Computed values

Task: estimate the rev-vdW-DF2 result for the band of the Mo-O stretch of O bonded to Mo and Si (mixed with the Si-O stretch of O bonded to Mo and Si; one mode per cell) at the reacting site before the step O-MoCl4* + H2S → O-MoCl3(SH)* + HCl (earlier: MoCl5 binds at O-H and loses Cl as HCl) on (101) surface of α-cristobalite SiO₂ with 4.9 Q³ silanols/nm² (simulation cell of 1.6 nm²).
Answer: average length of the stretching bonds 1.803 Å

Q: What does DFT (PBEsol) give for the band of the antisymmetric C-H stretch of CH3 bonded to Si (5 modes per cell) at the reacting site after the step SiMe3Cl → SiMe3* + Cl* on m-HfO₂(-111) surface without adsorbates (simulation cell of 1.3 nm²) (remark: the product may have lower forms)?
A: The average length of the stretching bonds is 1.104 Å.

Task: estimate the DFT (PBEsol) result for the band of the antisymmetric Hf-N stretch of N bonded to two C and Hf (mixed with the rock of CH3 bonded to N; symmetric N-C stretch of CH3 bonded to N; 2 modes per cell) at the reacting site after the step Ge-H* + Hf(NMe2)4 → Ge-Hf(NMe2)3* + HNMe2 on Ge(111) with a full monolayer of H in on-top sites (simulation cell of 1.2 nm²) (remark: the product may have lower forms).
Answer: average length of the stretching bonds 2.006 Å

Q: What does rev-vdW-DF2 give for the band of the Al-O stretch of OH bonded to two Al (the higher in wavenumber of 2 such; one mode per cell) at the reacting site after the step O-SiMe3* + TiCl4 → O-TiCl3* + SiMe3Cl (earlier: SiMe3(NMe2) binds at O-H and loses NMe2 as HNMe2) on hydroxyl-terminated α-Al₂O₃(0001) (15.3 μ-OH/nm²) (simulation cell of 1.4 nm²) (remark: the product may have lower forms)?
A: The average length of the stretching bonds is 1.810 Å.

Task: estimate the DFT (PBEsol) result for the band of the Hf-N stretch of N bonded to two C and Hf (mixed with the rock of CH3 bonded to C; rock of CH3 bonded to N; the higher in wavenumber of 2 such; 2 modes per cell) at the reacting site after the step N-H* + Hf(NEtMe)4 → N-Hf(NEtMe)3* + HNEtMe on silicon (100)-(2×1) surface with one NH₂ group and one hydrogen atom per dimer and the groups lined up on one side of the row (simulation cell of 1.2 nm²) (remark: the product may have lower forms).
Answer: average length of the stretching bonds 2.063 Å

Task: estimate the DFT (PBEsol) result for the band of the symmetric N-H stretch of weakly hydrogen-bonded NH2 bonded to Si (4 modes per cell) at the reacting site before the step Ru(chd)(CO)3 → Ru(chd)(CO)2* + CO (chd = 1,3-cyclohexadiene) on (0001) face of beta-Si₃N₄ carrying 6.0 NH₂ sites and 6.0 NH sites per nm² (simulation cell of 1.5 nm²).
Answer: average length of the stretching bonds 1.023 Å

Q: What does r²SCAN+rVV10 give for the band of the Si-F stretch of F bonded to Ru and Si (mixed with the Si-F stretch of F bonded to Si; one mode per cell) at the reacting site before the step F* + SiF3* → SiF4 (earlier: SiF4 dissociates at its bond to F) on clean Ru(0001) surface (simulation cell of 1.0 nm²)?
A: The average length of the stretching bonds is 1.646 Å, the Cartesian force constant of the bonded pair projected onto the bond axis is 19.9 eV/Å² and the share of the assigned vibration in the band is 76 %.

Q: What does DFT (PBEsol) give for the band of the O-H stretch of hydrogen-bonded OH bonded to Ga and In (one mode per cell) at the reacting site before the step O-AlCl2* + H2O → O-AlCl(OH)* + HCl (earlier: AlCl3 monomer binds at O-H and loses Cl as HCl) on amorphous InGaZnO4 with 6.9 OH per nm² (1.2 nm² cell) (remark: one small patch, and a learned potential made the glass)?
A: The average length of the stretching bonds is 1.003 Å.

Q: What does rev-vdW-DF2 give for the band of the O-H stretch of OH bonded to Al (one mode per cell) on AlN(0001) with 0.75 ML OH and 0.25 ML H₂O on the top-layer Al atoms (simulation cell of 1.0 nm²) (remark: the slab has an unscreened polarization field)?
A: The average length of the stretching bonds is 0.973 Å.

Q: What does r²SCAN+rVV10 give for the band of the C-C stretch of CH bonded to two C and Ir (mixed with the bend of CH bonded to two C and Ir; skeletal bend at Ir bonded to two C and 9 Ir; the lower in wavenumber of 2 such; one mode per cell) at the reacting site before the step C5H5* + H* → CpH (earlier: CpH dissociates at a bond to H) on clean Ir(111) surface (simulation cell of 1.0 nm²)?
A: The average length of the stretching bonds is 1.475 Å, the Cartesian force constant of the bonded pair projected onto the bond axis is 21.4 eV/Å² and the share of the assigned vibration in the band is 50 %.

Q: What does DFT (PBEsol) give for the band of the O-H stretch of weakly hydrogen-bonded OH bonded to three La (the lower in wavenumber of 2 such; one mode per cell) at the reacting site before the step O-H* + MoO2Cl2 → O-MoO2Cl* + HCl on hydroxylated h-La₂O₃(0001) slab carrying 10.0 OH groups per nm² (simulation cell of 1.2 nm²) (remark: one of several forms of this termination)?
A: The average length of the stretching bonds is 0.983 Å.

Task: estimate the rev-vdW-DF2 result for the band of the symmetric Mo-F stretch of F bonded to three Mo (one mode per cell) at the reacting site after the step WF6 → WF5* + F* on clean Mo(110) surface (simulation cell of 1.1 nm²) (remark: the product may have lower forms).
Answer: average length of the stretching bonds 2.192 Å

Task: estimate the DFT (PBEsol) result for the band of the symmetric Si-H stretch of SiH3 bonded to Si (2 modes per cell) at the reacting site after the step Si2H6(g) → SiH3* + SiH3* (at the two atoms of one dimer (bare Si and bare Si)) on otherwise H-terminated Si₀.₇₅Ge₀.₂₅(001)-(2×1) (simulation cell of 2.4 nm²) (remark: the product may have lower forms).
Answer: average length of the stretching bonds 1.501 Å

Q: What does DFT (PBEsol) give for the band of the O-H stretch of hydrogen-bonded OH bonded to Ga (one mode per cell) at the reacting site after the step O-H* + MoO2Cl2 → O-MoO2Cl* + HCl on GaAs(110), with one OH on each top Ga and one H on each top As (1.4 nm² cell) (remark: the product may have lower forms)?
A: The average length of the stretching bonds is 0.986 Å.